Formula  System  Method  Mean Bader charge on Ho atoms [e]  Mean Bader charge on Hf atoms [e]  Mean Bader charge on Zr atoms [e]  Mean Bader charge on O atoms [e]
polar orthorhombic (Pca21) Hf0.5Zr0.5O2 with Ho on 6.25% of the cation sites and compensating vacancies on 1.56% of the O sites  stress-free, Hf15Zr15Ho2O63 SQS supercell, one configuration  r2SCAN+rVV10  2.20  2.73  2.69  -1.36